trigonal MoS3SeW [P3m1], +2.4% uniaxial strain parallel to [0001] | rev-vdW-DF2 | atomic volume 19.0 Å³ per atom